- HfNiBe (Cmcm): r2SCAN density 10.56 g/cm³, cohesive energy 5.29 eV/atom, states at Fermi level 0.485 per eV per atom